| crystal | symmetry | system | theory | remark | result |
|---|---|---|---|---|---|
| an O vacancy in amorphous In-Ga-Zn oxide (In:Ga:Zn = 10:1:1) | - | 177-atom sample no. 7 | HSE06 (relaxed in HSE06) + transition-state theory with r2SCAN prefactors | a learned potential made the glass; not checked against measurements; the highest saddle's energy is only estimated; corrected for the glass's own relaxation | Arrhenius activation energy of the defect diffusivity (q = +2, 100–400 °C) 1.10 eV; log10 D0 (cm²/s), q = +2, 100–400 °C -2.4 |
| low-density amorphous InGaZnO4 (5.53 g/cm³) | - | In atom (bonded to 6 O; 3.91 Å from the defect) at interstitial H (charge -1; as a hydroxyl; nearest metals Zn at 2.4 Å, Ga at 2.5 Å, In at 2.5 Å, In at 2.8 Å and Ga at 3.2 Å) | r2SCAN | not checked against measurements; a learned potential made the glass; metals trap two of the electrons, and in HSE06 such forms are almost never as stable as charge +1; includes a lasting rearrangement of the glass; without the cell's charged background, about 0.2 eV higher per unit of positive charge; with the core hole its sign may differ | initial-state In 1s core-level binding energy shift relative to the In average in the defect-free film -0.15 eV; In 1s binding energy shift without final-state effects, relative to the same atom in the absence of the defect -0.12 eV |
| gas-phase reaction Al(CH2CHCH2)(N(CH3)2)2 → Al(N(CH3)2) + CH3N(CH3)CH2CHCH2 | - | - | CCSD(T)//PBE0-D3(BJ) | the same calculation in ωB97M-V missed its lab check on main-group barriers; the saddle lies below the separated products | one-step enthalpy of activation, 298 K 176.7 kJ/mol |
| isolated neutral Mg–As diatomic system | - | classical trajectories on the repulsive branch of the lowest potential curve found, As impinging on stationary Mg, laboratory impact energy | scalar-relativistic r2SCAN | not checked against measurements | stopping cross section due to elastic nuclear collisions at 408 eV 464 eV Å²; stopping cross section due to elastic nuclear collisions at 1225 eV 807 eV Å²; stopping cross section due to elastic nuclear collisions at 4083 eV 1340 eV Å²; stopping cross section due to elastic nuclear collisions at 12248 eV 1830 eV Å² |
| borophosphosilicate glass (Si28B6P4O75, B:P:Si = 3:2:14) | - | one HF molecule, lowest-energy interstitial site of one cell, centre 2.12 Å from the nearest pristine host atom, shortest contact with the host H···O 1.47 Å, static configuration | r2SCAN+rVV10 | the glass is a bond-switching model; for the intact gas, which may also react with the glass | net charge of the molecule from Bader analysis -0.06 e; intramolecular bond distance 0.996 Å; maximum displacement magnitude among the glass matrix atoms 0.54 Å; energy cost of deforming the glass 0.36 eV |
| an isolated pair of neutral Na and In atoms | - | lowest electronic state found, relative to the separate atoms | scalar-relativistic r2SCAN | not checked against measurements | interaction energy at a separation of 1.1 Å 61.52 eV; interaction energy at a separation of 1.2 Å 39.69 eV; interaction energy at a separation of 1.3 Å 26.15 eV; interaction energy at a separation of 1.4 Å 17.62 eV; interaction energy at a separation of 1.5 Å 12.12 eV; interaction energy at a separation of 1.6 Å 8.481 eV |
| Ta in place of one Ti atom 1.3 Å below the Al-terminated Al3Ti(110) surface | - | - | rev-vdW-DF2 | - | height of Ta relative to the top atomic plane of the clean surface -1.28 Å; off-centre displacement of the tantalum atom 0.03 Å; Ta–Al nearest-neighbour distance 2.71 Å; Bader charge on Ta -0.56 e; maximum displacement of the host atoms 0.03 Å |
| oxygen interstitial defect in a-In-Zn-O, In/Zn = 2/1 | - | site that forms a peroxide in charge state 0, with one O bonded to In at 2.07 and 2.37 Å and the other to Zn at 2.02 Å and In at 2.26 and 2.28 Å | DD-PBE0 | a learned potential made the glass; not checked against measurements, and a related check on crystals missed; a single hole may be bound too weakly; one site in one model; includes a lasting rearrangement of the glass | (0/1-) charge transition level below the CBM 0.67 eV; (1-/2-) charge transition level below the CBM 1.52 eV; (0/1-) charge transition level above the VBM 1.85 eV; (1-/2-) charge transition level above the VBM 1.00 eV |
| reaction Ru(CH2CHCHCH2)(PhEt)(g) → Ru(s) + PhEt(g) + CH2CHCHCH2(g) | - | PhEt: ethylbenzene | CCSD(T) with measured sublimation enthalpies | - | ΔHr at 298 K -0.55 eV |
| Al | Fm-3m | Cu-O pair (Cu on Al's site and interstitial O), 108-site supercell | PBEsol on rescaled r2SCAN geometries | not checked against measurements; takes r2SCAN's k-mesh correction, which is too large for this functional; may not be converged with the k-mesh; only an order of magnitude, with no vibrational entropy | base-10 logarithm of the mass-action constant for pair formation at 100 °C (dilute solution, concentrations per host atom) 1.9; base-10 logarithm of the mass-action constant for pair formation at 400 °C (dilute solution, concentrations per host atom) 1.6 |
| alpha-quartz SiO2 | P3221 | Sn on Si's site next to a vacancy of O, charge 0 | r2SCAN | - | 2-atom average of the O net atomic charge (Bader) at 3.4 Å from the defect center -1.62 e; q_Bader(O) for one atom 3.6 Å from the defect center -1.62 e; 2-atom average of the Si net atomic charge (Bader) at 3.7 Å from the defect center 3.22 e; q_Bader(O) for one atom 3.9 Å from the defect center -1.62 e |
| wurtzite AlN alloyed with Sc at 16.7% of the cation sites | - | (0001) film, in-plane biaxial strain -1%, a single quasi-random Al40Sc8N48 configuration | r2SCAN | the same calculation in r2SCAN+rVV10 missed its lab check | kt² 8.6 % |